Computed values

compound  symmetry  method  result
α-K2Te2  -  r2SCAN+rVV10  nearest neighbours (Te–Te) 2.80 Å; nearest neighbours (K–Te) 3.51 Å
Cs4SrHg3F12  Im-3m  r2SCAN  energy above hull 12 meV/atom; cohesive energy 3.39 eV/atom; density 6.07 g/cm³; formation energy with spin-orbit coupling -2.560 eV/atom
CaCu11Ni  C2/m  r2SCAN  interband ε2 (3 eV) 9.4; interband ε2 (5 eV) 4.5
H2MnSe2  C2/m  r2SCAN+rVV10  interband ε2 (3 eV) 6.4; interband ε2 (5 eV) 3.8
La3Ni2Zn7  R-3m  r2SCAN  volume 19 Å³ per atom
F5V  P212121  r2SCAN+rVV10  shear modulus 11.3 GPa; Young's modulus 27.2 GPa; Poisson ratio 0.21; density 3.24 g/cm³; hydrostatic bulk modulus 15.4 GPa; universal anisotropy index 0.10
KLi4NbO5  P-1  r2SCAN  electron density of states mass 12 m_e; effective density of conduction states at 300 K 9.8e+20 per cm³; distance to the next conduction band 0.00 eV; hole mass 3.5 m_e; hole density of states mass 7.7 m_e; effective density of valence states at 300 K 5.3e+20 per cm³
ordered Y2AsTe0.5Se0.5  P2/m  r2SCAN+rVV10  field gradient Vzz (Te) 1.13 ×10²¹ V/m²; field gradient's asymmetry (Te) 0.65; field gradient Vzz (Se) -1.04 ×10²¹ V/m²; field gradient's asymmetry (Se) 0.47
GaNbO4  Pnc2  r2SCAN  calculated least direct gap slope with log volume -2.63 eV; hydrostatic bulk modulus 197 GPa
ScSe3Y  C2/m  r2SCAN+rVV10  electron mass (along [10−1]) 0.33 m_e; electron mass (along [101]) 0.46 m_e; electron mass (along b) 0.63 m_e
Mo5ScW4  P4/mmm  r2SCAN  elastic constant (C11) 438 GPa; elastic constant (C12) 154 GPa; elastic constant (C13) 133 GPa; elastic constant (C33) 375 GPa; elastic constant (C44) 87.7 GPa; elastic constant (C66) 110 GPa
NiRu5Ta6  Immm  r2SCAN  wavelength (dip in reflectance) 580 nm; reflectance (dip in reflectance) 51 %